Computed values

At the r2SCAN meta-GGA level, TaCaP2 [R-3m] shows a bulk resistivity × MFP, basal plane of 10.90 10⁻¹⁶ Ω m² and a c-axis resistivity–mean free path product of 34.13 10⁻¹⁶ Ω m².
According to PET-OMat-S (machine-learned potential), NbP2 [C2/m] (uniaxial [010] strain of +3.6%) has an E_strain of 11.16 meV atom⁻¹ and a σ_uniaxial (tensile > 0) of 5.774 GPa.